Simulation summary

Crystal; Space group; Case; Method; Remark; E_rel (q = +2, from the q = +1 geometry) [eV]; Huang–Rhys factor in charge state +2, starting from the geometry of charge state +1; Effective phonon frequency ħΩ for charge state +2 in the +2/+1 configuration coordinate diagram [meV]; E_rel (q = +1, from the q = +2 geometry) [eV]; Huang–Rhys factor in charge state +1, starting from the geometry of charge state +2; Effective phonon frequency ħΩ for charge state +1 in the +2/+1 configuration coordinate diagram [meV]
IGZO (InGaZnO₄); P2/m; silicon atom occupying a gallium lattice site adjacent to a missing oxygen atom, with its cations ordered, on the O site with 2 Ga + 2 Zn neighbours at a mean 1.99 Å, net spin 1 μB at charge +2 and 0 μB at charge +1, in a metastable form at charge +2; HSE06; "one charge is never the lowest (negative U); the pair isn't bound at some charges; such values missed their lab check"; 1.28; 62; 18; 1.17; 48; 21